Simulation summary

reaction Rh(Me-amd)(CO)2* → Rh(Me-amd)(CO)* + CO* on Rh(111) precovered with 10.2 H per nm², 1.57 nm² cell, Me-amd: N,N'-dimethylacetamidinate / harmonic transition-state theory on RPBE//rev-vdW-DF2 (remark: may be too fast, as any rise to the separated fragments isn't counted) / log10 of the reaction probability per collision from the gas (300 °C, if the layer doesn't block it) -3.9
dissociation of adsorbed CH3CH2I into adsorbed CH2CH2I and H on I-precovered Mo(110) (5.3 I atoms per nm²), supercell area of 1.12 nm² / harmonic transition-state theory on RPBE//rev-vdW-DF2 (remark: the barrier may be too high, as the path starts above the reactants' lowest state; any barrier to entering the layer is left out; the saddle is mainly another motion than the bond's breaking; further bonds break past the saddle) / log10 of the reaction probability per collision from the gas (300 °C, if the layer doesn't block it) -13.8
reaction NiCp(NO)* → Ni(NO)* + (Cp)* on Al/Ni-terminated NiAl(110) precovered with 22.4 Ni per nm², supercell area of 0.94 nm² / harmonic transition-state theory on RPBE//rev-vdW-DF2 (remark: the surface itself rearranges; the layer rearranges into a higher form than its reference, and a lower one may exist; only an estimate, as no saddle converged; may be too fast, as any rise to the separated fragments isn't counted) / log10 of the reaction probability per collision from the gas (300 °C) 0.0
reaction Ir(EtCp)(chd)* → Ir(cyclo[C(CHCH3)CHCHCHCH])(chd)* + H* on Ir(111) precovered with 3.7 NH per nm², 1.61 nm² cell, chd: 1,3-cyclohexadiene / harmonic transition-state theory on rev-vdW-DF2 (remark: this method missed its lab check on clean surfaces' barriers; the layer has a lower arrangement that the search missed; the search may have missed a lower arrangement of the layer; any barrier to entering the layer is left out; may be too fast, as any rise to the separated fragments isn't counted) / log10 of the reaction probability per collision from the gas (300 °C, if the layer doesn't block it) -6.4
the reaction Al(iPr-amd)Cl2* → Al(iPr-amd)Cl* + Cl* on Al-terminated θ-CuAl2(001), iPr-amd: N,N'-diisopropylacetamidinate / harmonic transition-state theory on rev-vdW-DF2 (remark: this method missed its lab check on barriers) / log10 of the reaction probability per collision from the gas (300 °C) -0.2
the reaction Si2Cl6* → SiCl2SiCl3* + Cl* on Si-terminated C54-TiSi2(111) precovered with 3.7 N(CH3)2 per nm², 1.36 nm² cell / harmonic transition-state theory on RPBE//rev-vdW-DF2 (remark: the barrier may be too low, as DFT didn't follow the whole path; may be too fast, as any rise to the separated fragments isn't counted) / log10 of the reaction probability per collision from the gas (300 °C, if the layer doesn't block it) -15.5
SiCl4* → SiCl3* + Cl* on Co/Si-terminated CoSi(100) with 3.4 preadsorbed CO per nm², supercell area of 1.17 nm² / harmonic transition-state theory on optB88-vdW//rev-vdW-DF2 (remark: the same calculation in rev-vdW-DF2 missed its lab check on clean surfaces' barriers; any barrier to entering the layer is left out; DFT didn't follow the whole path; may be too fast, as any rise to the separated fragments isn't counted) / log10 of the reaction probability per collision from the gas (300 °C, if the layer doesn't block it) -0.4
dissociation of adsorbed BH3 into adsorbed BH2 and H on Cl-precovered Ru(0001) (6.9 Cl atoms per nm²), supercell area of 1.02 nm² / harmonic transition-state theory on rev-vdW-DF2 (remark: this method missed its lab check on clean surfaces' barriers; the saddle has no imaginary mode on a rigid slab; any barrier to entering the layer is left out; the saddle is mainly another motion than the bond's breaking) / log10 of the reaction probability per collision from the gas (300 °C, if the layer doesn't block it) 0.0
reaction SiH3CH3* → CH3* + SiH3* on Si-terminated tetragonal MoSi2(112) precovered with 1.8 C6H6 per nm², supercell area of 1.65 nm² / harmonic transition-state theory on RPBE//rev-vdW-DF2 / log10 of the reaction probability per collision from the gas (300 °C, if the layer doesn't block it) -22.4
reaction Ru(C6H6)(chd)* → Ru(cyclo[CH2CHCHCHCHCH])(C6H6)* + H* on Al-terminated RuAl(100) precovered with 16.1 H per nm², 1.61 nm² cell, chd: 1,3-cyclohexadiene / harmonic transition-state theory on r2SCAN+rVV10//rev-vdW-DF2 (remark: the same calculation in rev-vdW-DF2 missed its lab check on clean surfaces' barriers; any barrier to entering the layer is left out; DFT didn't follow the whole path; may be too fast, as any rise to the separated fragments isn't counted) / log10 of the reaction probability per collision from the gas (300 °C, if the layer doesn't block it) -5.6
the reaction WOCl4* → WCl4* + O* on Si-terminated tetragonal WSi2(112) precovered with 7.2 H per nm², 1.24 nm² cell / harmonic transition-state theory on r2SCAN+rVV10//rev-vdW-DF2 (remark: the same calculation in rev-vdW-DF2 missed its lab check on clean surfaces' barriers; the layer rearranges into a higher form than its reference, and a lower one may exist; any barrier to entering the layer is left out; DFT didn't follow the whole path; may be too fast, as any rise to the separated fragments isn't counted) / log10 of the reaction probability per collision from the gas (300 °C, if the layer doesn't block it) -0.3